Simulation summary

trigonal SrGe4O9 (P321) | HSE06 with spin-orbit coupling where it matters, at 300 K | conduction-band DOS effective mass from HSE06 0.38 m0
Rh2AlGe2 (P-3m1) | DFT (r2SCAN) | average volume per atom 16 A^3/atom
monoclinic PbMgI4 (lead magnesium iodide) (P2/m) | hybrid DFT (HSE06) | theoretical minimum direct band gap 3.72 eV
LaBiO2Te (I4mm) | evGW0 from r2SCAN | minimum vertical QP gap in eigenvalue-only self-consistent GW with fixed W (evGW0) 2.14 eV